Simulation summary

When GeSi2N4 (R-3) is calculated with r2SCAN meta-GGA, the total magnetic moment per atom is 0.00 Bohr magnetons per atom.

We ran r2SCAN meta-GGA on ordered Ga0.5Al0.5P (Pmc2_1) and found that its total magnetic moment per atom is 0.00 Bohr magnetons per atom.

When ZnGaGeN3 (P2_1) is calculated with r2SCAN, from the elastic constants, the polycrystalline longitudinal sound velocity is 7.38 km s⁻¹, the shear-wave speed in the polycrystal is 4.17 km s⁻¹ and the Debye characteristic temperature from elastic data is 613 K.

When Ba3SiO (P6_3/m) is calculated with r2SCAN meta-GGA, the εs is 35.7.

When lithium titanium oxide (LiTiO2) (Pmmn) is calculated with r2SCAN meta-GGA, the average volume per atom is 9.0 Å3/atom.

When rhombohedral bismuth ferrite is calculated with r2SCAN+U, under hydrostatic pressure, the bulk modulus from hydrostatic compression is 107 GPa.

We ran r2SCAN meta-GGA on GdLuO2(O2) (Cm) and found that its maximum atomic magnetic moment μ_max is 6.84 μB, its net magnetization is 0.00 T and its energy change from FM to the most stable non-FM ordering is -1 meV per magnetic atom.

When MgTi4N5 (I4/m) is calculated with r2SCAN meta-GGA, the average volume per atom is 9.5 Å3/atom.